Compound, Symmetry, Theory, Result
orthorhombic Ir2VW, Cmmm, r2SCAN meta-GGA, V/N 14.3 Å3/atom
Ag7Au2In2, C2/m, r2SCAN meta-GGA, V/N 19.0 Å3/atom
ReAl6, Cmcm, r2SCAN meta-GGA, V/N 16.0 Å3/atom
trigonal AsBaO6V, P312, r2SCAN meta-GGA, B/G ratio 2.54; v_l 5.93 km/s; transverse speed of sound 3.01 km/s; mean sound velocity v_m 3.38 km/s; Debye temperature 420 K; minimum lattice thermal conductivity 1.2 W/(m K)
Ti3CuAl2C, Fd-3m, r2SCAN meta-GGA, electronic DOS at the Fermi energy 0.46 per eV per atom
Ba2Al7Sn, P-4m2, r2SCAN meta-GGA, heat of formation -0.28 eV/atom
triclinic C18H30N12NiO8S6, P-1, r2SCAN+rVV10, nearest-neighbour bond length d(C–S) 1.70 Å; nearest-neighbour bond length d(Ni–N) 1.89 Å
C5H7N3O2S, P21/c, r2SCAN + spin-orbit coupling, SOC-induced valence-band spin splitting 0.00 meV; α (VB spin splitting) 0.00 eV Å; SOC-induced conduction-band spin splitting 0.00 meV; SOC-induced spin-splitting parameter α (conduction band) 0.00 eV Å
PrNiGa, Pnma, r2SCAN meta-GGA, average Bader volume per Pr atom 20.9 Å^3; average Bader volume per Ni atom 17.5 Å^3; average Bader volume per Ga atom 19.4 Å^3
tetragonal AuNbTi2, P4/mmm, r2SCAN meta-GGA, energy width ΔE of the hyperbolic window 0.00 eV; mean imaginary dielectric constant ε₂ due to interband transitions at wavelengths of 800 to 2500 nm 53
La3Ir2, R-3, r2SCAN meta-GGA, density of states at the Fermi energy including spin-orbit interaction 0.82 per eV per atom; E_coh (SOC) 5.58 eV/atom
hexagonal CaNi4Si2Sr, P-6m2, r2SCAN meta-GGA, visible light transmittance of a 10 nm film 38 %; energy width ΔE of the hyperbolic window 0.75 eV; mean imaginary dielectric constant ε₂ due to interband transitions at wavelengths of 800 to 2500 nm 8.5
trigonal H6KNiRb, P3m1, r2SCAN+rVV10, "ab-plane hole mass 3.1 m0; c-axis hole mass m_h,c 1.1 m0"
tetragonal Au7Ca2Ge, P-4m2, r2SCAN meta-GGA, (ρλ)_max (worst transport axis) 20.5 ×10⁻¹⁶ Ω m²
monoclinic BaO3Sn, C2/c, r2SCAN meta-GGA, heat of formation -2.33 eV/atom
rhombohedral La8NS3Se4, R-3m, r2SCAN+rVV10, incompressibility 82 GPa
lizardite H4Mg3O9Si2, P6_3cm, r2SCAN + spin-orbit coupling, SOC-induced valence-band spin splitting 0.00 meV; SOC-induced conduction-band spin splitting 0.00 meV
monoclinic PdRh2Sn4, C2/m, r2SCAN meta-GGA, unscreened Drude ħω_p 4.23 eV; minimum Drude plasma frequency over polarization directions 3.30 eV; lowest plasmon energy 15.43 eV; plasmonic quality factor −ε_1/ε_2 at 633 nm 0.15; fraction of incident sunlight absorbed by an opaque specimen 42 %; visible light transmittance of a 10 nm film 27 %
CaRh2GeSi, I4mm, r2SCAN meta-GGA, heat of formation -0.96 eV/atom
monoclinic Ag3Ca2Zn2, C2/m, r2SCAN meta-GGA, unscreened Drude ħω_p 5.03 eV; minimum Drude plasma frequency over polarization directions 3.94 eV; lowest plasmon energy 9.12 eV; plasmonic quality factor −ε_1/ε_2 at 633 nm 1.2; fraction of incident sunlight absorbed by an opaque specimen 27 %; visible light transmittance of a 10 nm film 39 %
orthorhombic As3Cs2, Fmmm, r2SCAN+rVV10, "b-axis hole effective mass 0.41 m0; c-axis hole mass m_h,c 0.86 m0; m_h* along a 1.6 m0"
monoclinic AuBr3, P2_1/c, r2SCAN+rVV10, calculated E_g 0.95 eV
Y5PtTe4, I4/mmm, r2SCAN+rVV10, ε_1 at 633 nm 2.5; imaginary part of the dielectric function at 633 nm 4.0
rhombohedral AgCa4Pd2Pt, R-3m, r2SCAN meta-GGA, average Bader volume per Ca atom 13.6 Å^3; average Bader volume per Pd atom 30.2 Å^3; average Bader volume per Pt atom 32.9 Å^3; average Bader volume per Ag atom 29.4 Å^3